With r²SCAN, we obtain for La3Mg3Pd2Pt (No. 189) an incompressibility of 66 GPa.

With r2SCAN+rVV10, we obtain for CsPbScI6 (No. 149) an EFG tensor eigenvalue V_zz for Sc of -0.35 ×10²¹ V/m², a scandium electric field gradient (EFG) asymmetry parameter of 0.00, a Sc quadrupolar coupling constant C_Q (absolute value) of 1.87 MHz, a highest-frequency Sc NQR line of 0.401 MHz, an EFG tensor eigenvalue V_zz for I of -19.7 ×10²¹ V/m² and an iodine electric field gradient (EFG) asymmetry parameter of 0.47.

With r2SCAN+rVV10, we obtain for C24H30Cl2N6Pd (No. 2) a m_h* at 2° from [1−10] of 6.9 m0.

With r²SCAN, we obtain for CuTaS2 (No. 194) an E_f of -0.86 eV atom⁻¹.